{"formula": "cubic copper(I) iodide", "sg": "F-43m, cubic", "case": "in tension along [100], other stresses relaxed", "xc": "r2SCAN meta-GGA", "dilatation at 15% applied strain in tension [%]": 3.4, "dilatation at 17.5% applied strain in tension [%]": 4.3, "dilatation at 20% applied strain in tension [%]": 5.0, "dilatation at 22.5% applied strain in tension [%]": 6.0, "dilatation at 25% applied strain in tension [%]": 6.9, "dilatation at 27.5% applied strain in tension [%]": 8.0}
{"formula": "reaction Si2H6* → SiH3SiH2* + H* on Si-terminated tetragonal MoSi2(112) precovered with 3.6 (Cp) per nm²", "case": "1.65 nm² cell", "xc": "harmonic transition-state theory on RPBE//rev-vdW-DF2", "remark": "the layer rearranges into a higher form than its reference, and a lower one may exist; the search may have missed a lower arrangement of the layer", "lg(k_rev/s⁻¹) at 300 °C, site-normalised, unit coverages": 7.0, "common logarithm of the reaction probability per surface collision from the gas phase at 300 °C, layer blocking not included": -19.8}
{"formula": "wurtzite AlN", "sg": "P63mc", "case": "B on Al's site next to Y on Al's site, charge -1, spin 1/2, about Cs symmetry, nucleus: B with 3 N at 1.52 to 1.59 Å and 2 Al at 2.38 to 2.39 Å, part of the defect and with the most spin", "xc": "DD-PBE0 on HSE06 geometries", "isotropic component of the boron-11 hyperfine interaction [MHz]": 81.7, "dipolar hyperfine coupling T of ¹¹B (A∥ = a_iso + 2T) [MHz]": 30.9, "CQ(¹¹B) [MHz]": -0.39, "net unpaired spin inside the atomic Voronoi polyhedron [electrons]": 0.430}
{"formula": "cubic cobalt", "sg": "Fm-3m, cubic", "case": "titanium at a substitutional site (TiCo), 108-site supercell", "xc": "r2SCAN meta-GGA", "Ti magnetic moment [μ_B]": 0.73}
{"formula": "hexagonal palladium silicide", "sg": "P-62m, hexagonal", "case": "Fe_i migration", "xc": "r2SCAN meta-GGA", "QTAIM charge of Fe in the ground-state configuration [e]": 0.54, "magnetic moment of the iron atom in the minimum-energy configuration [μ_B]": 3.13, "defect relaxation volume in the ground state [Å^3]": 14.7, "d_min(Fe-Si) in the lowest-energy configuration [Å]": 2.45, "d_min(Fe-Pd) in the lowest-energy configuration [Å]": 2.46}
{"formula": "sinoite (disilicon dinitride oxide)", "case": "vanadium-on-silicon substitution, charge -1, spin 1, about C1 symmetry, nucleus: N with 2 Si at 1.67 Å and 1 V at 1.95 Å, 1.95 Å from the atom with the most spin", "xc": "PBEsol on HSE06 geometries", "isotropic part of the nitrogen-14 hyperfine tensor [MHz]": -4.61, "dipolar hyperfine coupling T of ¹⁴N (A∥ = A_iso + 2T) [MHz]": 0.25, "net unpaired spin inside the atomic Voronoi polyhedron [electrons]": 0.039}
{"formula": "wurtzite-phase ZnO in which selenium occupies 4.17% of the anion positions", "case": "stress-free, Zn48O46Se2 cell, lowest unconstrained path found for polarization reversal in 48 formula units", "xc": "r2SCAN+rVV10", "V‡ per cation site [Å^3]": 24.66, "transition-state c/a ratio": 1.626, "calculated bandgap energy (at the transition state) [eV]": 1.12}
{"formula": "acidic hydrolysis of Si(SiH3)3–Br (a cluster model for Si after halogen-based etching) at its Si–Br bond by H3O⁺ in water", "case": "2 further explicit waters, etchant at 1 mol/L, associative path", "xc": "r2SCAN-D4/SMD//B3LYP-D4", "remark": "this method missed its lab check; rough, as its top isn't a saddle; probably too high, as the hydronium must stay beside the bond", "maximum Gibbs energy rise from the reactants or any minimum to a later transition state at 25 °C [kJ mol⁻¹]": 85.7, "log10 of the Eyring rate constant per bond (s⁻¹) at 25 °C and 1 M etchant": -2.2}